DFT results

## NbRh2Zn (I4/mmm)
LDA results
remark: doubtful: it includes the strain energy of another functional's geometry
formation energy: -0.52 eV per atom

## (010)-oriented orthorhombic MnNiGe surface (Pnma), 5.4 Å thick layer
GGA-PBEsol results
surface energy: 2.13 J/m2

## Sc2HfIr9 (P4/mmm)
AM05 results
DOS within ~0.4 eV of EF: 0.902 states/eV per atom

## SbTeCl (P3m1), neutral Te interstitial, 27-atom cell, from the pure elements
rVV10 results
remark: doubtful
defect formation energy: 2.09 eV